First-principles data

Task: estimate the GGA-PBEsol result for Ni3Cu3Sn2 (space group R-3m) (at 2.5 GPa).
Answer: volume 12.9 A^3/atom

Task: estimate the HSE06@PBE result for Cs2Ge2Cl5Br (space group Cmmm).
Answer: calculated E_gap 1.12 eV

Q: What does GGA-PBE give for W (space group Fm-3m)?
A: The average Fermi velocity is 4.628 10⁵ m/s.

Q: What does PW91 give for Mn6ZnGeC2 (space group P4/mmm) (+6.75% shear strain between [100] and [001])?
A: The calculated E_gap is 0.00 eV.

Task: estimate the TPSS result for Hf4ZrC2N3 (space group Imm2) (remark: doubtful: it includes the strain energy of another functional's geometry).
Answer: E_f -1.60 eV atom⁻¹

Task: estimate the GGA-PBEsol result for Zn2Sb (space group P4/nmm).
Answer: volume 18.6 A^3/atom

Task: estimate the SevenNet-0 (machine-learned potential) result for La6HgInC2 (space group P4/mmm) (remark: without LO-TO splitting).
Answer: highest-frequency Γ mode without LO–TO splitting 357 cm⁻¹

Task: estimate the GGA-PBEsol result for Na2PdF6 (space group Fm-3m).
Answer: conduction-band effective mass 1.49 m₀